DFT results

* monoclinic hafnia, $\mathrm{N_{i}}$–$\mathrm{Si_{Hf}}$ complex, charge +2, C1 symmetry, local vibrational mode: the 3rd highest of 4, mainly a stretch of O-Si: r2SCAN meta-GGA (remark: its lab check passed, but had no case like this) harmonic vibrational frequency 963 cm⁻¹, wavenumber ν̃ in the harmonic approximation (Si-30 replacing Si-28 on the defect's Si site) 954 cm⁻¹, ¹⁸O-labelled mode wavenumber in the harmonic approximation (label replacing one ¹⁶O at 1.64 Å from the Si of the defect) 929 cm⁻¹
* otherwise H-passivated Si(001)-(2×1) surface, band of the bend of SiH bonded to Cl and two Si (mixed with the wag of SiH2 bonded to two Si; the lower in wavenumber of 2 such; one mode per cell) at the reacting site before the step Cl* + H* → HCl(g) (with one atom from each of two neighbouring top atoms that aren't dimerised (SiH-Cl and SiH-H); each site atom also has an outer H), 2.4 nm² supercell: DFT (PBEsol) harmonic frequency 608 cm⁻¹
* amorphous SiO2 with 4.1 OH per nm², band of the rock of CH3 bonded to Si (mixed with the symmetric Si-O stretch of O bonded to two Si; the 2nd highest in wavenumber of 3 such; 2 modes per cell) at the reacting site after the step O-H* + O-SiMe2(NMe2)* → (O)2SiMe2* + HNMe2 (earlier: SiMe2(NMe2)2 binds at O-H and loses NMe2 as HNMe2), 1.5 nm² cell: rev-vdW-DF2 (remark: such values missed their lab check in r2SCAN+rVV10; one small patch, and a learned potential made the glass; the product may have lower forms) harmonic vibrational frequency (intensity-weighted average) 743 cm⁻¹
* GaN(0001), with H on three in four of the top Ga atoms, band of the Ga-H stretch of GaH bonded to three N (9 modes per cell), 1.0 nm² cell: rev-vdW-DF2 (remark: the slab has an unscreened polarization field) harmonic vibrational frequency (intensity-weighted average) 1949 cm⁻¹
* H-terminated Ge(100)-(2×1) (one H per dimer atom), band of the Ge-N stretch of N bonded to two C and Ge (mixed with the skeletal bend at N bonded to two C and Ge; one mode per cell) at the reacting site after the step Ge-H* + SiMe3(NMe2) → Ge-NMe2* + SiHMe3, 1.3 nm² supercell: rev-vdW-DF2 (remark: the product may have lower forms) harmonic frequency 540 cm⁻¹
* 4H-SiC [P63mc], interstitial N next to interstitial N, 4H polytype, charge 0, C1 symmetry, local vibrational mode: the highest of 5 found about its light atoms, shared by the defect's N and N: HSE06 at r²SCAN's lattice harmonic vibrational frequency 1362 cm⁻¹
* beta-silicon nitride [P6$_{3}$/m], $\mathrm{H_{i}}$ center, charge -1, Cs symmetry, local vibrational mode: the highest of 3: PBEsol at r²SCAN's lattice harmonic vibrational frequency 2008 cm⁻¹
* β-Ga2O3 [C2/m], interstitial N, charge 0, at a 3-fold site of O, C1 symmetry, local vibrational mode: the only one, mainly a stretch of O-N: r2SCAN meta-GGA (remark: its lab check passed, but had no case like this) harmonic vibrational frequency 1252 cm⁻¹, harmonic wavenumber after ¹⁴N → ¹⁵N isotopic substitution at the defect N atom 1230 cm⁻¹, ¹⁸O-labelled mode wavenumber in the harmonic approximation (label replacing one ¹⁶O at 1.33 Å from the N of the defect) 1218 cm⁻¹
* argutite (germania), $\mathrm{H_{i}}$–$\mathrm{Ga_{Ge}}$ complex, charge 0, C1 symmetry, local vibrational mode: the 2nd highest of 3, a bend or wag of H across its bond to O: HSE06 at r²SCAN's lattice harmonic vibrational frequency 1269 cm⁻¹
* gaseous SiF(OH)⁻, doublet, anion of: fluoro(hydroxo)silicon: ωB97X-D3(BJ) (remark: more diffuse functions might bind the anion more; the ion is at best metastable) ω$_{harm}$ (mode 1 of 6, numbered by increasing wavenumber) 116 cm⁻¹, ω$_{harm}$ (mode 2 of 6, numbered by increasing wavenumber) 328 cm⁻¹, ω$_{harm}$ (mode 3 of 6, numbered by increasing wavenumber) 635 cm⁻¹, ω$_{harm}$ (mode 4 of 6, numbered by increasing wavenumber) 697 cm⁻¹, ω$_{harm}$ (mode 5 of 6, numbered by increasing wavenumber) 846 cm⁻¹, ω$_{harm}$ (mode 6 of 6, numbered by increasing wavenumber) 3872 cm⁻¹
* clean Ru(0001), band of the rock of CH3 bonded to Ru and Si (the 2nd highest in wavenumber of 3 such; one mode per cell) at the reacting site before the step Cl* + SiMe3* → SiMe3Cl (earlier: SiMe3Cl dissociates at its bond to Cl), 1.0 nm² supercell: r²SCAN+rVV10 (remark: such values missed their lab check in r2SCAN+rVV10) harmonic frequency 772 cm⁻¹
* gaseous IrCl2⁻, triplet, anion of: iridium dichloride: ωB97X-D3(BJ) ω$_{harm}$ (mode 1 of 4, numbered by increasing wavenumber) 92 cm⁻¹, ω$_{harm}$ (mode 2 of 4, numbered by increasing wavenumber) 92 cm⁻¹, ω$_{harm}$ (mode 3 of 4, numbered by increasing wavenumber) 325 cm⁻¹, ω$_{harm}$ (mode 4 of 4, numbered by increasing wavenumber) 346 cm⁻¹
* AlN(10$\bar{1}$0) fully covered with Al–NH$_{2}$ and N–H groups (one adsorbate per top-layer Al or N), band of the rock of NH2 bonded to Al (6 modes per cell), 0.9 nm² supercell: rev-vdW-DF2 harmonic vibrational frequency (intensity-weighted average) 726 cm⁻¹
* hydroxylated α-Al$_{2}$O$_{3}$(0001) surface with 15.3 bridging OH groups per nm², band of the bend of OH bonded to two Al (one mode per cell) at the reacting site before the step O-MoF5* + H2O → O-MoF4(OH)* + HF (earlier: MoF6 binds at O-H and loses F as HF), 1.4 nm² supercell: r²SCAN+rVV10 (remark: such values missed their lab check in r2SCAN+rVV10; less sure, as it couples to atoms that were held) harmonic frequency 896 cm⁻¹
* zinc-blende indium phosphide, $\mathrm{B_{In}}$ center, charge 0, Td symmetry, local vibrational mode: the highest of 2, 3-fold degenerate: PBEsol at r²SCAN's lattice harmonic vibrational frequency (64-site supercell, single k-point) 496 cm⁻¹
* zinc-blende gallium arsenide [F$\bar{4}$3m], $\mathrm{H_{i}}$–$\mathrm{N_{As}}$ complex, charge +1, C3v symmetry, local vibrational mode: the 3rd highest of 4, 2-fold degenerate: HSE06 at r²SCAN's lattice harmonic vibrational frequency (64-site supercell, single k-point) 436 cm⁻¹